A carbon–fluorine defect pair (C_{Si}–F_{C}) in 4H-SiC (on a hexagonal Si lattice site and a quasi-cubic C lattice site, total spin moment 1 μB in the +2 charge state and 0 μB in the +1 charge state) was studied in DD-r2SCAN (remark: may be a broken-symmetry spin state; such values missed their lab check), where its Eem^vert (e⁻ capture, initial q = +2) equals 1.10 eV, its vertical absorption energy for exciting an electron from the defect at charge +1 to the conduction band equals 2.25 eV, its vertical emission energy for radiative hole capture at charge state +1 equals 1.25 eV and its vertical photoionization energy for hole emission from charge state +2 equals 2.40 eV.

bismuth cluster containing 2 atoms, supported on iridium(111) (most stable configuration found, no reaction with the surface) was studied in r2SCAN+rVV10 (remark: this method missed its lab check), where its average adatom–adatom binding energy per atom of the cluster, isolated-adatom reference (positive = attractive) equals -0.05 eV, its binding energy of one atom to the rest of the adsorbed cluster, relative to an isolated adatom (positive if bound) equals -0.09 eV and its cluster binding energy per atom with respect to atoms in vacuum (> 0 if bound) equals 4.34 eV.

A Ga atom (bonded to 4 O; 2.94 Å from the defect) at an O vacancy holding one H (charge -1; as H on metal; the missing O was bonded to 1 Ga and 2 Zn; nearest metals Zn at 1.5 Å, Zn at 2.1 Å, Ga at 2.7 Å, Ga at 2.9 Å and Ga at 3.4 Å) in amorphous Ga-Zn oxide (Ga:Zn = 1:1) was studied in DFT-r2SCAN (remark: such values missed their lab check; a learned potential made the glass; metals trap two of the electrons), where its C_Q (e²qQ/h) of ⁷¹Ga equals -10.7 MHz and its η (EFG) equals 0.72.

A Cl atom (in Cl3Zr; bonded to Zr, and to Ti of the surface; one of 3 alike) of the adsorbed product of the step ZrCl4 → ZrCl3* + Cl* on pristine TiN(100) (areal coverage of 0.86 per square nanometer) was studied in r2SCAN on r2SCAN+rVV10 geometries (remark: the product may have lower forms), where its ground-state Bader charge of Cl equals -0.66 e, its Bader atomic charge q(Cl) in the core-hole final state, hole charge counted equals -0.06 e, its ΔN_Bader of the adsorbate (core-hole state minus ground state, overestimates charge transfer) equals 0.73 and its initial-state Cl 2p3/2 CLS range over like atoms (max − min) equals 0.05 eV.

A carbon–vacancy defect pair (C_{B}–Vac_{B}) in cubic BN (F-43m) (charge -1, Cs symmetry, atom: the defect's C, with 4 N as neighbours) was studied in DFT-r2SCAN, where its largest principal self-force constant with all other atoms frozen equals 47.2 eV/Å², its self-force constant along the middle principal axis with the rest of the lattice frozen equals 37.5 eV/Å² and its on-site force constant along the softest direction (all other atoms fixed) equals 29.9 eV/Å².

Within HSE06 on r2SCAN geometries, an O atom (bonded to 1 Ga and 2 Zn; to 1 Ga and 3 Zn without the defect; 1.83 Å from the defect) at interstitial H (charge +1; as a hydroxyl; nearest metals Ga at 2.3 Å, Zn at 2.4 Å, Zn at 2.5 Å, Zn at 2.5 Å and Ga at 2.9 Å) in amorphous InGaZnO4 of low density (5.53 g/cm³) (remark: such values missed their lab check; a learned potential made the glass) is found to have a ¹⁷O quadrupole coupling C_Q (eQV_zz/h) of 5.09 MHz.

Within r2SCAN+rVV10, an O atom (in AlClHO; bonded to H and Al, and to Hf of the surface) of the adsorbed product of the step O-AlMeCl* + H2O → O-AlCl(OH)* + CH4 (earlier: AlMe2Cl monomer binds at O-H and loses Me as CH4) on hydroxylated monoclinic HfO2(-111), with 2.3 terminal OH and 2.3 bridging OH per nm² (coverage 0.76 per nm²) (remark: the product may have lower forms) is found to have a bonded O–H distance of 0.96 Å, a bonded O–Al distance of 1.78 Å, an adsorbate–substrate bond distance d(O–Hf) of 2.23 Å and a height relative to the topmost heavy atom of the surface before adsorption of 0.6 Å.

Within LC-ωPBE, an As DB with three Ga back bonds near the HfO2/(110) GaAs interface (1.2 Å into the GaAs from interface 2, the lower (110) face of GaAs against HfO2, total charge 0, reaction: As• + H2O → As-OH + H) (remark: one path at one site in one model; the released atom ends up bonded, not free; an end point may not be fully relaxed; the end is hardly a minimum; the climb out of an intermediate well exceeds this barrier; more than one step, with one saddle converged; no saddle lies above both ends; not checked against measurements) is found to have a back-reaction barrier, Eb,rev of 0.00 eV.

GaN with dual cation substitution by Sr (4.17%) and Ti (4.17%) in the layered-hexagonal (h-BN-type) phase, layers held planar (fully relaxed Ga44Sr2Ti2N48 supercell, one special quasi-random structure) was studied in HSE06 on r2SCAN+rVV10 geometries (remark: this method missed its lab check), where its theoretical energy band gap (counting any defect levels) equals 2.63 eV.

Au on Si's site next to interstitial Na in diamond cubic Si (Fd-3m) (net spin 0 μB at charge 0 and 1 μB at charge -1, in a metastable form at charge 0) was studied in DFT-HSE06 (remark: the spin is unsure; a lower electronic state was found; such values missed their lab check), where its emission FWHM at 0 K for electron capture in charge state 0 equals 0.08 eV.

Within r2SCAN with HSE06 band edges, substitutional selenium on the oxygen site (Se_{O}) in ceria (CeO2) (Fm-3m) (remark: a further charge may be stable) is found to have a most positive thermodynamically stable charge state of 6 e and a lowest thermodynamically stable charge state of 0.00 e.

Within DFT-r2SCAN, a Ga atom (bonded to 5 O; to 4 O without the defect; 2.48 Å from the defect) at an O vacancy holding two H (charge +2; as one H on metal and a hydroxyl; the missing O was bonded to 2 Ga and 1 Zn; nearest metals Ga at 1.8 Å, Ga at 1.9 Å, Zn at 2.6 Å, Ga at 2.9 Å and Ga at 3.7 Å) in amorphous phase of In-Ga-Zn-O with 1:4:1 cation stoichiometry (remark: not checked against measurements; a learned potential made the glass; without the cell's charged background, about 0.2 eV higher per unit of positive charge; with the core hole its sign may differ) is found to have an initial-state gallium 1s core-electron binding energy minus its mean value in the film without defects of 0.44 eV and an initial-state Ga 1s core-level binding energy shift relative to the same atom in the defect-free structure of 0.57 eV.

the cleavage of the Ge–O bond by aqueous HF2⁻ in the Ge(OGeH3)(OH)2-OGeH3 cluster model of GeO2 (extra explicit waters: 3, etchant: 1 M, mechanism: associative) was studied in r2SCAN-D4/SMD//B3LYP-D4 (remark: this method missed its lab check; the change with temperature is unreliable), where its per-bond log10 TST rate (rate in s⁻¹) for 1 M etchant at T = 80 °C equals 7.4.

Within RPBE//r2SCAN+rVV10, the reaction O-H* + O-La(C5H5)2* → (O)2La(C5H5)* + CpH (later ligand exchange; following O-H* + LaCp3 → O-La(C5H5)2* + CpH; the grafted La is bonded to one O and two OH of the surface) on a-SiO2 at a surface coverage of 4.1 OH/nm² (1.45 nm² surface cell) (remark: r2SCAN+rVV10 missed its lab check on barriers; a higher saddle may lie on the way; one patch of a glass that a learned potential made) is found to have a reaction barrier of 0.73 eV, an E(TS) − E(adsorbed products) of 0.94 eV and a largest energy rise from any state to any later state along the reaction coordinate, including product desorption of 0.73 eV.

the elementary step (CH3)2NNH2* → CH3N(CH2)NH2* + H* on Ru(0001) precovered with 1.9 cyclopentadienyl groups per nm² (1.59 nm² surface supercell) was studied in rev-vdW-DF2 (remark: this method missed its lab check on clean surfaces' barriers), where its activation energy from the adsorbed reactant equals 0.66 eV.

Within PBE0-D3(BJ)/SMD//B3LYP-D4, the oxidation by aqueous peracetic acid plus HF of the Si-Si back bond of SiH(OH)-Si on an edge of an H-capped Si10 cluster ((100) model) (3 more explicit waters, c(etchant) = 1 mol/L, etchant preassembled, oxidation in multiple steps) (remark: this method missed its lab check; the change with temperature is unreliable) is found to have a log10 of the Eyring rate constant per bond (s⁻¹) at 80 °C and 1 M preassociated etchant of 0.7.